Computed values

[r2SCAN+D3(BJ)] Hf4O4TeS3 in I4mm, no. 107 (remark: doubtful): electron band mass = 0.40 mₑ
[DFT (r2SCAN)] ordered Mg0.375Hg0.625S in R3m, no. 160, at 1 GPa: electron band mass = 0.10 mₑ
[DFT (r2SCAN)] CsHgN3O6 in R3, -3% biaxial strain in the (0001) plane (remark: doubtful: two programs disagree under PBEsol): electron band mass = 0.48 mₑ
[vdW-DF2] wolframite-type TaInO4, -3% uniaxial strain along [100], other dimensions held: electron band mass = 1.07 mₑ
[DFT (PBEsol)] chalcopyrite GaAgTe2, -1% uniaxial strain along [110] (remark: doubtful: the gap is so narrow that the bands may be inverted): electron band mass = 0.04 mₑ
[DFT (r2SCAN)] PbTeWO6 in P3 (remark: doubtful: two programs disagree under PBEsol): electron band mass = 0.97 mₑ
[DFT (r2SCAN)] AlGa4BAs4Sb2 in Cm, no. 8: electron band mass = 0.07 mₑ
[DFT-LDA] C4H2N4S4 in C2/c, no. 15 (remark: doubtful): electron band mass = 2.66 mₑ
[DFT (r2SCAN)] monoclinic Cu2SiS3, +3% biaxial strain in the (001) plane: electron band mass = 0.24 mₑ
[TASK] ScAl3O6 in R-3, no. 148 (remark: doubtful): electron band mass = 2.32 mₑ
[DFT (PBEsol)] AuLaO3 in Ama2, no. 40 (remark: doubtful): electron band mass = 2.75 mₑ
[MS-B86bl] Zn2TlCsP2 in P-3m1, no. 164: electron band mass = 0.31 mₑ